Simulation summary

α-cristobalite SiO2(101) surface with 4.9 single silanol groups per nm², band of the N-C stretch of CH2 bonded to C and N (mixed with the N-C stretch of CH3 bonded to N; one mode per cell) at the reacting site before the step O-Hf(NEtMe)(OH)2* + H2O → O-Hf(OH)3* + HNEtMe (earlier: Hf(NEtMe)4 binds at O-H and loses NEtMe as HNEtMe, then H2O replaces the grafted group's NEtMe with OH, releasing HNEtMe (twice)), lateral cell size 1.6 nm² by r²SCAN+rVV10 (remark: such values missed their lab check in r2SCAN+rVV10) -> harmonic frequency 1168 cm^-1